Relaxed structures from a DFT study of the aqueous cleavage of the Al-O bond of Al(OH)2(H2O)-OSi(OH)3 (a cluster model of a silicate of Al) by F⁻; 3 further explicit waters

They can include metastable forms and fragments. Learned potentials proposed many of the starting structures.

The reactants' complex (1 Al, 1 F, 13 H, 10 O and 1 Si atoms, charge -1, singlet), relaxed in B3LYP-D4 in a continuum of water:
26
pbc="F F F"
O 1.87 0.509 -2.052
Si 0.318 0.04 -1.703
O -0.733 1.254 -2.042
O -0.037 -1.209 -2.701
O 0.303 -0.381 -0.164
Al 0.219 -0.152 1.548
O 1.855 -0.073 2.19
O -0.739 1.283 1.909
O -0.619 -1.64 2.125
F -1.976 -2.995 0.767
O -2.215 -2.582 -1.873
O 3.51 0.989 0.233
O -0.942 3.076 -0.057
H 2.043 0.945 -2.899
H -0.809 1.971 -1.356
H -0.847 -1.727 -2.453
H -0.848 2.461 0.725
H -1.342 -2.355 1.408
H -0.862 -1.729 3.057
H 2.944 0.622 0.953
H -2.137 -2.705 -0.896
H 2.984 0.849 -0.581
H -0.742 1.63 2.811
H -3.018 -2.053 -1.995
H -0.167 3.657 -0.02
H 1.989 0.314 3.066
